DFT results

Within HSE06 hybrid DFT, Ge-site Mo in rutile GeO2 in P42/mnm (charge 0, spin 1, about D2h symmetry, nucleus: Ge with 6 O at 1.86 to 1.91 Å, 3.47 Å from the atom with the most spin, mean of 4 alike) is found to have a quadrupole coupling eQVzz/h of ⁷³Ge of 18.8 MHz, a field-gradient asymmetry η of 0.57, a net spin on the atom (in its Voronoi cell) of 0.005 electrons, a net s spin on the atom (in its PAW sphere) of 0.004 electrons, a net p spin on the atom (in its PAW sphere) of 0.003 electrons and a net d spin on the atom (in its PAW sphere) of 0.001 electrons. Within HSE06 hybrid DFT, Si-site Mo in 3C-SiC in F-43m (3C polytype, charge 0, spin 1, about Td symmetry, nucleus: Si with 4 C at 1.88 to 1.89 Å, 5.34 Å from the atom with the most spin, mean of 12 alike) is found to have a net spin on the atom (in its Voronoi cell) of 0.001 electrons.